Benchmark for YMn2O5 (Pbam)

Band gap: calculated: r2SCAN+U 1.77 eV; DFT-r2SCAN 1.46 eV; DFT-HSE06 3.08 eV; r2SCAN+rVV10 1.42 eV | lab: 1.21 eV (optical gap)